Calculated properties

Formula, System, Method, Remark, "Orders of magnitude in uptake-rate ratio, TiN(100) over Si3N4, at 250 °C", "Orders of magnitude in uptake-rate ratio, TiN(100) over Si3N4, at 350 °C"
"clean TiN(100) versus NH2/NH-terminated amorphous Si3N4 (4.3 and 4.3 nm⁻², respectively)", "initial uptake of bis(ethylcyclopentadienyl)ruthenium after the inhibitor butyltrihydroxysilane (100 Pa; a layer with a one-molecule gap in each cell wherever it stays), precursor pressure of 10 Pa", transition-state theory on r2SCAN+rVV10 (no better than guessing on published processes), "this method missed its lab check on sticking probabilities; first steps on ideal surfaces, not a film's selectivity; one patch of a glass that a learned potential made; the slab has a lower form; this approach missed its lab check on selectivity; uptake on Si3N4 may be too high; uptake on TiN(100) may be too low", -38.3, -32.9